Calculations on GaAlP2 (R3m) (on the lattice of GaAlAs2) with DFT (PBE) yield a lowest optical phonon at the zone centre (negative if imaginary) of 102.4 cm⁻¹.
Calculations on CrAuZn2 (P4/mmm) with PET-OMat-S (machine-learned potential) (remark: not the ground state) yield a lowest optical phonon at the zone centre (negative if imaginary) of 96.69 cm⁻¹.
Calculations on GaI3O9 (P63) with r2SCAN meta-GGA yield a lowest optical phonon at the zone centre (negative if imaginary) of 70.05 cm⁻¹, a mean electronic relative permittivity of 3.837, a long-wavelength refractive index (mean over directions) of 1.959 and a birefringence (extraordinary less ordinary index) of -0.102.
Calculations on BaHfZn2 (P4/mmm) with SevenNet-l3i5 (machine-learned potential) (remark: doubtful: it relaxed to a cell whose proportions differ from the given one's by over 8%) yield a lowest optical phonon at the zone centre (negative if imaginary) of 63.00 cm⁻¹.
With PET-OMat-S (machine-learned potential), we obtain for spinel cadmium chromium sulfide (+1.5% biaxial strain in the (001) plane) a lowest optical phonon at the zone centre (negative if imaginary) of 82.39 cm⁻¹.
Calculations on B2NP (P3m1) (-0.5% uniaxial strain along [1-100]) with DFT-LDA yield a lowest optical phonon at the zone centre (negative if imaginary) of 269.1 cm⁻¹.
Measurements on unstrained HfO2 (phase not stated) find an electronic permittivity of 4 (refractive index squared) and a refractive index of 1.95 (infrared). Calculations on hafnium oxide (Pca21) (+2.4% biaxial strain in the (010) plane) with DFT (PBEsol) yield a lowest optical phonon at the zone centre (negative if imaginary) of 114.6 cm⁻¹, a mean electronic relative permittivity of 5.059 and a long-wavelength refractive index (mean over directions) of 2.249.
Calculations on Cu2NiO3 (P42/mmc) with PET-MAD-S 1.6 (machine-learned potential) yield a lowest optical phonon at the zone centre (negative if imaginary) of 34.71 cm⁻¹.
Calculations on Pt3IrSi4 (Pm) with PET-OMat-S (machine-learned potential) yield a lowest optical phonon at the zone centre (negative if imaginary) of 27.70 cm⁻¹.
With PET-MAD-S 1.6 (machine-learned potential), we obtain for LaLuF6 (P2/m) a lowest optical phonon at the zone centre (negative if imaginary) of -69.86 cm⁻¹.
Calculations on sphalerite zinc selenide (-1% uniaxial strain along [111]) with DFT (PBEsol) yield a lowest optical phonon at the zone centre (negative if imaginary) of 210.9 cm⁻¹.
With EAM (force field), we obtain for PdPt4Ni3 (P4mm) a lowest optical phonon at the zone centre (negative if imaginary) of 88.05 cm⁻¹.